Computed values

monoclinic NiTi(001) surface [P21/m, monoclinic], film thickness 13.9 Å by r²SCAN -> electron work function 4.0 eV
tetragonal MnC4N6 [P42/mnm, tetragonal], substitutional P on the N site (PN) (next to 1 C), 1/24 substitution by PBEsol (remark: not the ground state) -> ΔE_sub 1.6 eV
monoclinic AgSn2Bi(001) surface [P21/m, monoclinic], film thickness 11.1 Å by HSE06 -> electron work function 4.1 eV
V2NbMoS8 [Imm2], Cd substituting for V, 1 in 4 by rVV10 -> ΔE_sub 4.0 eV
monoclinic Mg8SiGe3O16 [Pm, monoclinic] by PBE0 (remark: doubtful: it includes the strain energy of another functional's geometry) -> enthalpy of mixing ΔH_mix from the Pnma end members Mg2SiO4 and Mg2GeO4 2.495 meV per atom
tetragonal La2Rh4Ge3Si [P-4m2, tetragonal] by r²SCAN -> density of states within about 0.4 eV of the Fermi energy 0.573 states/eV per atom
orthorhombic WMo3S2Te6 [Imm2, orthorhombic], neutral Te-on-Mo antisite defect (TeMo) (next to 6 Te), periodic cell with 24 atoms by rVV10 -> calculated highest occupied to lowest unoccupied eigenvalue gap 0.000 eV
orthorhombic Cs4N6BrCl [Cmmm, orthorhombic] by HSE06 -> electron effective mass 0.68 m_e
La3CdO4 [Pm-3m] by HSE06 -> density of states within about 0.4 eV of the Fermi energy 0.294 states/eV per atom
antiperovskite La3InO, substitutional Cd on the In site (CdIn), 1/8 substitution by HSE06 -> density of states within about 0.4 eV of the Fermi energy 0.475 states/eV per atom
hexagonal Pt2Sn3 [P63/mmc, hexagonal] by r²SCAN -> density of states within about 0.4 eV of the Fermi energy 0.307 states/eV per atom
Sr2AgCu3Sb4 [P-4m2], neutral Cu vacancy (5-fold site), 30-atom cell, from the pure elements by HSE06 (remark: doubtful: it includes the strain energy of another functional's geometry) -> defect formation energy 0.5 eV
tetragonal Mg2YPd5 [I4/mmm, tetragonal], neutral N in an interstitial position (N_i), pure-element reservoirs, 32-atom supercell by HSE06 (remark: doubtful: it includes the strain energy of another functional's geometry) -> defect formation energy 1.3 eV
monoclinic PdAgF4(100) surface [C2/m, monoclinic], film thickness 14.3 Å by PBEsol -> density of states within about 0.2 eV of the Fermi energy 0.393 states/eV per atom
hexagonal ordered Ta0.5Nb0.5N(11-20) surface [P-6m2, hexagonal], film thickness 8.8 Å by PBEsol -> γ_surf 3.3 J/m^2
hexagonal TiFe6Sn6 [P6/mmm, hexagonal] by LDA (remark: not the ground state) -> density of states within about 0.4 eV of the Fermi energy 0.986 states/eV per atom, spin polarisation of the electronic states near the Fermi level -26.85 %, largest local spin magnetic moment μ_spin 2.082 μ_B